DFT-PBEsol predicts that polar o-ZrO2 with 3.12% of the cations replaced by Zn and 1.56% of the O sites left vacant as compensation ((001) film at +2% biaxial strain, one quasi-random Zr31ZnO63 cell, single domain, axis 1 the long one and 3 along the polarization as counted from fluorite) (remark: not checked against measurements) has an effective thin-film piezoelectric coefficient d33,f (substrate-clamped, along the surface normal) of -6.06 pm/V.
rev-vdW-DF2 gives an ordered monolayer of the carboxylic acid C7H5F9O2 (R-COOH → RCOO* + H*, R = 1H,1H,2H,2H-perfluorohexyl, H* on a surface anion) on bare rutile TiO2(110) (2.61 molecules per nm², 1 per cell) (remark: not checked against measurements; sensitive to the slab's thickness) a ΔE_rxn per molecule (vs uncoated surface + gas, negative if favourable) of -2.22 eV and a monolayer formation energy per unit area from the uncoated surface and the gas (negative if favourable) of -5.8 eV/nm².
r2SCAN+rVV10 predicts that the band of the symmetric N-H stretch of NH2 bonded to Hf (the higher in wavenumber of 2 such; one mode per cell) at the reacting site after the step N-HfCl2(NH2)* + NH3 → N-HfCl(NH2)2* + HCl (earlier: HfCl4 binds at N-H and loses Cl as HCl, then NH3 replaces the grafted group's Cl with NH2, releasing HCl) on β-Si3N4(0001) with surface densities of 6.0 nm⁻² for NH2 and 6.0 nm⁻² for NH (1.5 nm² cell) (remark: not checked against measurements; the product may have lower forms) has a per-cell infrared absorption intensity for light polarized normal to the surface of 1.8 km/mol.
r2SCAN+rVV10 predicts that cubic rocksalt (B1) GaN with magnesium and tin substituting 16.7% and 16.7% of the cations, respectively (stress-free, one quasi-random Ga32Mg8Sn8N48 cell) has an average Bader charge per Ga atom of 1.73 e, an average Bader charge per Sn atom of 2.22 e, an average Bader charge per Mg atom of 1.72 e and an average Bader charge per N atom of -1.81 e.
harmonic transition-state theory on optB88-vdW//rev-vdW-DF2 gives the surface reaction CH3OH(ads) → CH2OH(ads) + H(ads) on Rh(111) precovered with 1.9 ethylcyclopentadienyl groups per nm² (1.57 nm² cell) (remark: the same calculation in rev-vdW-DF2 missed its lab check on clean surfaces' barriers) a log10 kf(200 °C) in s⁻¹ of 2.2, a log10 kf(300 °C) in s⁻¹ of 3.9, a log10 kf(400 °C) in s⁻¹ of 5.1, a log10 of the backward rate constant in site⁻¹ s⁻¹ at 300 °C and unit coverages of 5.2 and a log10 of the reactive sticking probability at 300 °C, assuming no blocking by the layer of -5.8.
r2SCAN ΔSCF on r2SCAN+rVV10 geometries gives a surface Co atom (bonded to 9 Co, and to O of the adsorbate; 0.1 Å above the adsorbate-free surface's top heavy atom; one of 2 alike) beside intact adsorbed EtCOOH on clean Co(0001) surface (coverage 1.19 per nm²) (remark: its lab check passed, but had no case like this; its calibration, in a metal, may not carry over; about the mean of a spin-split line) a Co 2p3/2 binding energy (referenced to the Fermi level, calibrated to one measured line) of 778.25 eV.
LAK on r2SCAN geometries gives Zn2SnO4 (P4122) containing 7.7×10²⁰ cm⁻³ substitutional In on Zn sites (3.12% site fraction) (periodic array of neutral dopants, site beside 6 O, at the undoped r2SCAN lattice, site symmetry 2, no spin-orbit coupling) (remark: the same calculation in HSE06 missed its lab check; another form is close in energy, and other methods may prefer it) an optical band gap widening of the undoped host with the same number of electrons in the rigid-band model of 0.942 eV, a m*e,opt of the undoped host in the RBA at matched carrier density of 0.400 m₀ and a bare plasma frequency ωp of the pristine host under rigid-band n-type doping to the same carrier density of 1.63 eV.
DFT-HSE06 predicts that the C_O-H complex near the amorphous Al2O3/bixbyite In2O3(001) interface (2.5 Å into the bixbyite In2O3 from interface 1) (remark: one site in one model; a metastable level; includes a wider rearrangement of the stack; this method missed its lab check) has an ε(+2/+1) relative to the valence band maximum of bixbyite In2O3 of 2.20 eV.
DFT-r2SCAN predicts that a Na atom occupying a Si lattice site (NaSi) in RhSi (space group Pnma) (rich limits set by the pure elements or spontaneous vacancies, ignoring other compounds) (remark: not checked against measurements) has a Na impurity formation energy in the Rh-rich limit, referenced to bulk Na of 1.57 eV and a Na impurity formation energy in the Si-rich limit, referenced to bulk Na of 3.27 eV.
PBEsol on HSE06 geometries gives a F atom occupying a C lattice site paired with a Sc atom occupying a Si lattice site (FC–ScSi) in 4H-SiC (4H polytype, charge +1, spin 1/2, on the hexagonal site of C and the quasi-cubic site of Si, about Cs symmetry, nucleus: Si with 4 C at 1.87 to 1.90 Å, 2.89 Å from the atom with the most spin) a site spin magnetisation (Voronoi-cell integration) of 0.028 electrons.
DD-RSH-CAM predicts that the W interstitial (W_i) in cubic La2O3 (remark: a lower state may be missing; spin-orbit coupling matters here, and is left out; less sure for a partly filled d or f shell; r2SCAN misplaces the host's 4f levels; a charge may not be stable; the host's gap may be too wide; this method missed its lab check) has a (5+/4+) CTL above the VBM of 3.27 eV, a (5+/4+) CTL below the CBM of 2.95 eV, a (4+/3+) CTL above the VBM of 3.42 eV, a (4+/3+) CTL below the CBM of 2.80 eV, a (3+/2+) CTL above the VBM of 4.51 eV and a (3+/2+) CTL below the CBM of 1.71 eV.
DFT-HSE06 predicts that an As dangling bond (backed by two Ga and one Al) with added NH2 near the interface of Al2O3 on As-terminated GaAs(001) (1.0 Å into the GaAs from interface 2, the lower As-terminated (001) face of GaAs against Al2O3) (remark: one site in one model; a metastable level; a lower structure may be missing; the passivant also bonds to other atoms; includes a wider rearrangement of the stack; this method missed its lab check) has an energy of the +2/+1 transition level relative to the valence-band edge of GaAs of 0.05 eV.